* Co8Pt (space group I4/mmm, no. 139), +1% axial strain in the [110] direction: MACE-MPA-0 (machine-learned potential) strain energy 0.733 meV per atom, applied uniaxial stress (σ > 0 for tension) 2.054 GPa